DFT results

Q: What does PBE give for CoTa$_2$Si$_2$ (P4/mbm)?
A: The calculated band gap is 0.00 eV.

Q: What does r2SCAN give for SnMg$_6$Sc$_2$C (P3m1)?
A: The density is 2.83 g/cm^3, the formation energy with respect to competing phases is 104 meV per atom, the cohesive energy (E$_{coh}$) is 3.15 eV/atom and the N(E$_F$) is 0.41 per eV per atom.

Q: What does isotropic Eliashberg theory in r2SCAN give for InAgLi$_2$ (F$\bar{4}$3m)?
A: The T$_c$ obtained from the isotropic Eliashberg equations with the r²SCAN functional is 0.2 K.

Task: estimate the r2SCAN result for Ti2InN (P63/mmc).
Answer: mean atomic volume 14.3 Å3/atom

Q: What does r2SCAN with independent particles and HSE06's gap, at 589 nm give for AgLuS$_2$ (Pnma)?
A: The Δn at 589 nm (for hν < direct E$_g$) is 0.103 and the sub-direct-gap refractive index n(589 nm) is 2.65.

Q: What does r2SCAN, for the best-conducting or the mean polarisation give for Al$_4$Mg$_4$Si$_3$ (Immm)?
A: The lowest plasmon energy for the most conductive or the average polarisation is 14.89 eV.

Task: estimate the a switching path (energies and Berry phases in r2SCAN+U) result for NiMnSc2O6 (R3).
Answer: intrinsic coercive field 79.8 MV/cm

Q: What does DD-RSH-CAM with spin-orbit coupling give for NH4SnF3 (Cm)?
A: The calculated band gap is 6.74 eV.